DFT results

With r²SCAN, we obtain for a germanium-on-nitrogen substitution (Ge_N) in beta-silicon nitride (q = -1, 3-fold coordinated N site, host N–Si bond lengths 1.73–1.74 Å) (remark: such values missed their lab check) an initial-state N 1s core-level binding energy shift relative to the pristine crystal, averaged over 2 atoms at 2.9 Å from the defect center (lower value of 2 inequivalent site types at that distance) of -0.93 eV, a nitrogen 1s initial-state chemical shift in binding energy, referenced to the perfect lattice and averaged over the 2 atoms in the higher-valued of 2 distinct sets lying 2.9 Å from the centre of the defect of -0.70 eV, a N 1s binding-energy shift from the defect-free crystal in the initial-state approximation (average of 2 atoms 3.0 Å from the defect center) of -0.56 eV, a N 1s binding-energy shift from the defect-free crystal in the initial-state approximation (average of 3 atoms 3.2 Å from the defect center) of -0.42 eV and an initial-state chemical shift of the nitrogen 1s binding energy for one atom 3.7 Å from the centre of the defect, referenced to the perfect lattice of -0.26 eV.
Calculations on a fluorine-on-nitrogen substitution (F_N) in wurtzite gallium(III) nitride (defect charge of 0) with r²SCAN (remark: such values missed their lab check) yield an initial-state chemical shift of the nitrogen 1s binding energy for one atom 4.1 Å from the centre of the defect, referenced to the perfect lattice of -0.27 eV and an initial-state chemical shift of the nitrogen 1s binding energy for one atom 4.2 Å from the centre of the defect, referenced to the perfect lattice of -0.29 eV.